amorphous In-Zn oxide (In:Zn = 5:1), In atom (with a share of the trapped electrons; neighbours O at 2.10, 2.13, 2.17 and 2.28 Å; nearest metal In at 2.83 Å; 4.34 Å from the defect) at interstitial H (charge -1; as a hydroxyl; nearest metals In at 2.4 Å, In at 2.7 Å, In at 2.7 Å, In at 2.7 Å and In at 2.8 Å); DFT (r2SCAN) (remark: such values missed their lab check, which had only other elements; a learned potential made the glass; it may ionize in a larger cell; metals trap two of the electrons, and in HSE06 such forms are almost never as stable as charge +1); ¹¹⁵In quadrupole coupling C_Q (eQV_zz/h): 268 MHz; asymmetry parameter of the nuclear quadrupole interaction: 0.57
non-crystalline In–Ga–Zn oxide with [In]:[Ga]:[Zn] = 3:1:2, In atom (bonded to 5 O at 2.07 to 2.26 Å), defect-free, melt-quenched sample 2; HSE06 on r2SCAN geometries (remark: such values missed their lab check, which had only other elements; a learned potential made the glass); ¹¹⁵In quadrupole coupling C_Q (eQV_zz/h): 241 MHz